Calculations on a Si-on-N substitution in hexagonal gallium mononitride (best-case growth conditions for incorporation, μ_Si = -1.24 eV and μ_N = -1.3 eV with the elemental standard states as zero) with r²SCAN with HSE06 band edges (remark: an unsure finite-size correction; not checked against measurements) yield a formation energy in the +3 charge state with the Fermi level at the valence band maximum of 3.29 eV.

With PBEsol ΔSCF on r²SCAN+rVV10 geometries, we obtain for a surface In atom (bonded to 3 As, and to N of the adsorbate; 0.2 Å below the adsorbate-free surface's top heavy atom) beside the adsorbed product of the step SiMe3(NMe2) → SiMe3* + NMe2* on clean InAs(110) (coverage = 0.64/nm2) (remark: its lab check passed, but had no case like this; its calibration, in a metal, may not carry over; the product may have lower forms) a binding energy E_b of the indium 3d5/2 level with respect to the vacuum level of the surface without adsorbates (calibrated to one measured line) of 448.59 eV.

Calculations on the etch step *Ga + *AsH + HCl(g) + H2O(g) → *Ga-Cl + *AsH-H + H2O(g) (HCl splitting its H-Cl bond over Ga and AsH, with H2O as the proton's relay) on GaAs(100) 2×2 reconstruction with one H per surface As dimer (A = 1.28 nm² per surface cell) with RPBE//r²SCAN+rVV10 (remark: not checked against measurements) yield a barrier height measured from the adsorbed state of 1.03 eV, a saddle-point energy relative to the separated reactants of 0.97 eV and a reverse activation energy from the adsorbed products of 1.32 eV.

Calculations on an In atom (bonded to 5 O at 2.09 to 2.22 Å) in a-InZnO (In:Zn = 1:3) (defect-free, melt-quenched sample 7) with HSE06 on r²SCAN geometries (remark: such values missed their lab check, which had only other elements; a learned potential made the glass) yield a nuclear quadrupole interaction constant C_Q(¹¹⁵In) of 156 MHz.

With RPBE on r²SCAN geometries, we obtain for vacancy-mediated Pt diffusion in zirconium [P6_3/mmc] (replacing zirconium, with a zirconium-site vacancy as its partner) (remark: not checked against measurements) an activation energy for migration within the (001) plane of 0.81 eV, an E_m (3D), upper bound of 0.83 eV, an energy of the highest solute–vacancy exchange transition state above the lowest-energy solute–vacancy pair of 0.81 eV and a vacancy–solute binding energy, positive for attraction of 0.16 eV.

With harmonic transition-state theory on optB88-vdW//rev-vdW-DF2, we obtain for the SiH3SiH2–H bond-breaking step Si2H6* → SiH3SiH2* + H* on Si-terminated Mo3Si(110) with 3.7 N(CH3)2 nm⁻² preadsorbed (lateral cell area: 1.35 nm²) (remark: the same calculation in rev-vdW-DF2 missed its lab check on clean surfaces' barriers; the layer rearranges into a higher form than its reference, and a lower one may exist; an adsorbate has partly split; an adsorbed state may be short-lived; the saddle has no imaginary mode on a rigid slab; the search may have missed a lower arrangement of the layer) a log10(k_f/s⁻¹) at 200 °C of 10.4, a log10(k_f/s⁻¹) at 300 °C of 10.9 and a log10(k_f/s⁻¹) at 400 °C of 11.1.

With DD-r²SCAN, we obtain for Nb on Al's site in α-Al2O3 [R-3c] (net spin 1 μB at charge +1 and 2 μB at charge 0) a (+/0) charge transition level above the VBM of 5.61 eV and a (+/0) charge transition level below the CBM of 4.54 eV.

With binary-encounter-Bethe (BEB) theory on G0W0 levels//ωB97X-D3(BJ), we obtain for gaseous CH2OH (name: hydroxymethyl radical) (remark: this method missed its lab check) a maximum total electron-impact ionization cross section of 4.88 Å².

With LAK on r²SCAN geometries, we obtain for an O atom (bonded to 2 Ga and 1 Zn; 3.52 Å from the defect) at an O vacancy (charge 0; the missing O was bonded to 3 Ga and 1 Zn; nearest metals Ga at 1.4 Å, Ga at 1.8 Å, Ga at 2.4 Å, Zn at 2.5 Å and Ga at 3.7 Å) in amorphous In-Ga-Zn oxide (In:Ga:Zn = 1:4:1) (remark: such values missed their lab check; a learned potential made the glass) an electric quadrupole coupling constant C_Q of the O-17 nucleus of -4.73 MHz.

Calculations on an O atom (bonded to 1 In and 2 Ga; 2.66 Å from the defect) at an O vacancy holding one H (charge +1; as H on metal; the missing O was bonded to 1 In, 1 Ga and 2 Zn; nearest metals In at 2.0 Å, Zn at 2.1 Å, Zn at 2.3 Å, Ga at 2.5 Å and In at 3.6 Å) in amorphous indium gallium zinc oxide with an atomic ratio of In:Ga:Zn = 3:2:1 with LAK on r²SCAN geometries (remark: such values missed their lab check; a learned potential made the glass; includes a lasting rearrangement of the glass; the sign means little, as η is near 1) yield an electric quadrupole coupling constant C_Q of the O-17 nucleus of -4.69 MHz.

With HSE06 hybrid DFT, we obtain for Ba on Hf's site next to S on O's site in monoclinic HfO2 [P21/c] (charge +1, spin 1/2, on the O site with 3 Hf at a mean 2.08 Å, about C1 symmetry, nucleus: Ba with 7 O at 2.34 to 3.36 Å and 1 S at 2.84 Å, part of the defect, 2.84 Å from the atom with the most spin) (remark: this charge is never the stable one; the isotropic part lacks core polarization) a principal ¹³⁷Ba hyperfine value (smallest in size) of -4.57 MHz, a principal ¹³⁷Ba hyperfine value (middle in size) of -5.00 MHz and a principal ¹³⁷Ba hyperfine value (largest in size) of 45.3 MHz.

Calculations on a surface Al atom (bonded to 3 N; 2.0 Å below the adsorbate-free surface's top heavy atom) beside intact adsorbed MoO2Cl2 on AlN(0001) with 3/4 ML of F (1 ML = one per top-layer Al atom) (coverage = 1.00/nm2) with r²SCAN on r²SCAN+rVV10 geometries (remark: the slab has an unscreened polarization field; a bond of the surface opens) yield a Q_Bader of Al (ground state) of 2.37 e and a Bader charge on Al in the core-hole state, including the charge of the hole of 2.58 e.

With LAK on r²SCAN geometries, we obtain for an O atom (bonded to 3 Ga; 2.56 Å from the defect) at interstitial H (charge -1; as H on metal; nearest metals Ga at 1.7 Å, Zn at 1.7 Å, Ga at 3.0 Å, Ga at 3.1 Å and Ga at 3.2 Å) in amorphous Ga-Zn oxide (Ga:Zn = 5:1) (remark: such values missed their lab check; a learned potential made the glass; usually not the lowest form at this charge; includes a lasting rearrangement of the glass) an electric quadrupole coupling constant C_Q of the O-17 nucleus of 4.76 MHz.

Calculations on a free-standing 4.94 nm thick (110) film of wolfram [Im-3m] (conduction along [001] at 300 K, 22 atomic planes thick) with RPBE on rescaled r²SCAN geometries (remark: not checked against measurements) yield a ballistic conductance normalised to width of 60.0 G₀/nm, a ballistic electrical conductance divided by cross-section area of 0.934 ×10¹⁵ S/m², a bulk-normalized ballistic conductance per area of 1.04 and a fraction of bulk conductivity at the same constant scattering time of 0.952.

Calculations on a C atom (in C2H5O; bonded to 2 H, O and C) of reacted EtOH (split into C2H5O (on Ta) and H (on Ta)) on bare θ-TaN(0001), ending in Ta (coverage = 1.12/nm2) with r²SCAN ΔSCF on r²SCAN+rVV10 geometries (remark: its lab check passed, but had no case like this; the surface is metastable, as it has a lower form; other products may be lower) yield a C 1s core-level binding energy (CLBE, Fermi-level reference, aligned to one measured peak) of 286.50 eV.

With r2SCAN meta-GGA, we obtain for an In atom (bonded to 5 O; 2.49 Å from the defect) at interstitial H (charge -1; as a hydroxyl; nearest metals In at 2.5 Å, In at 2.5 Å, In at 2.6 Å, In at 2.8 Å and In at 3.2 Å) in a-InGaO (In:Ga = 3:1) (remark: such values missed their lab check, which had only other elements; a learned potential made the glass; metals trap two of the electrons, and in HSE06 such forms are almost never as stable as charge +1; includes a lasting rearrangement of the glass) a nuclear quadrupole interaction constant C_Q(¹¹⁵In) of 330 MHz and a η_Q of 0.72.

Calculations on interfacial diffusion of Mg at the Mo(110)/TiN(111) coincidence interface with Ti-terminated TiN (commensurate 14:13 interface supercell, rotated 0.8°, TiN strained 0.2%/-2.7%) with r2SCAN meta-GGA (remark: this method missed its lab check; an idealized interface) yield a migration barrier of the Mg_Mo–V_Mo complex in the [-111] direction of 1.66 eV, a migration barrier of the Mg_Mo–V_Mo complex in the [1-12] direction of 1.66 eV, a migration energy of the Mg interstitial or interstitialcy along [-111] of 0.71 eV and a migration energy of the Mg interstitial or interstitialcy along [1-12] of 0.71 eV.

With HSE06+rVV10 on r²SCAN+rVV10 geometries, we obtain for one Ag atom on free-standing pristine monolayer 1H-WSe2, at 4% biaxial tension (remark: not checked against measurements) an energy barrier for passing through the monolayer from the landing site of 2.30 eV.

With r²SCAN+rVV10, we obtain for RuCp2 adsorbed on bare Ag(111) (coverage 0.87 × 10¹⁴ cm⁻², molecular state) a net charge of the adsorbed species by Bader partitioning of 0.02 e and an adsorbate-induced work function change of -0.74 eV.

Calculations on gaseous Fe(CO)(NO) (name: carbonyl(nitrosyl)iron) with G0W0@ωB97X-D3(BJ)//ωB97X-D3(BJ) (remark: not checked against measurements; spin-contaminated) yield a binding energy of occupied level 1, counted from the highest, with levels of like energy grouped of 7.8 eV, a binding energy of occupied level 2, counted from the highest, with levels of like energy grouped of 7.9 eV, a binding energy of occupied level 3, counted from the highest, with levels of like energy grouped of 8.2 eV, a binding energy of occupied level 4, counted from the highest, with levels of like energy grouped of 8.4 eV, a binding energy of occupied level 5, counted from the highest, with levels of like energy grouped of 9.3 eV and a binding energy of occupied level 6, counted from the highest, with levels of like energy grouped of 9.7 eV.

Calculations on P replacing In near the interface of Al2O3 on In-terminated InP(001) (distance into InP from interface 1 of 0.4 Å, interface 1 being the upper (001) face of InP with cation termination, against Al2O3, neighbours 3 O + 2 P) with HSE06 hybrid DFT (remark: one site in one model; one charge is only metastable; a charge may be bound only by the small cell; this method missed its lab check; includes rebonding) yield a vertical charge transition level above the InP VBM (charge -1 → 0) of 0.30 eV, an E_rel (q: -1 → 0, after the vertical transition) of 1.70 eV and a mass-weighted distortion ΔQ (0/-1) of 16.2 amu^½ Å.

Calculations on in-plane H diffusion at the Ir(111)/TiN(111) coincidence interface (Ti-terminated TiN) (commensurate 16:13 interface supercell, rotated 13.9°, TiN strained 0.8%/0.8%) with RPBE (remark: the same calculation in r2SCAN missed its lab check; an idealized interface) yield an E_m of interstitial H along [-101] of 0.43 eV and an E_m of interstitial H along [1-21] of 0.43 eV.

Calculations on a surface Ga atom (bonded to 4 O; 0.1 Å below the adsorbate-free surface's top heavy atom; one of 2 alike) beside reacted B2H6 (split into B2H5 (on O) and H (on Ga)) on bare β-Ga2O3(010) (coverage 0.73 per nm²) with r²SCAN+rVV10 (remark: the surface is metastable, as it has a lower form; other products may be lower) yield a minimum Ga–O bond length of 1.79 Å and a longest Ga-O bond distance of 2.01 Å.

Calculations on Cl_i diffusion in niobium diboride [P6/mmm] (parallel to [001], where diffusion is fastest) with r²SCAN+rVV10 + harmonic transition-state theory on rescaled r²SCAN geometries and vibrations (remark: not checked against measurements; the real crystal is probably full of vacancies, unlike this ideal one; the small cell strains the interstitial, raising its energy; the small cell strains the saddle, raising its energy; most of the impurity would be trapped at vacancies, so a measured diffusivity would be lower) yield a log₁₀ D (D in m²/s) at 100 °C of -17.1, a log₁₀ D (D in m²/s) at 400 °C of -12.3, a log₁₀ D (D in m²/s) at 800 °C of -10.1, a diffusion activation energy Q (from the slope of the Arrhenius plot at 400 °C) of 0.79 eV and a common logarithm of the diffusion frequency factor D₀ in m²/s at 400 °C of -6.4.